We ran r2SCAN on a neutral B monovacancy in orthorhombic Sr5(BO3)3F (Pnma) (B-rich growth conditions, 4c site at fractional coordinates (0.22, 0.25, 0.61)) and found that its energy of formation is 9.09 eV.